| Formula | Symmetry | Functional | Remark | Mixing energy relative to SrTiO<sub>3</sub> and CaTiO<sub>3</sub> in the Pm-3m structure [meV per atom] |
|---|---|---|---|---|
| SrCaTi<sub>2</sub>O<sub>6</sub> | No. 225 | LAK | doubtful: the cell and its end members may not have kept one structure | 3.160 |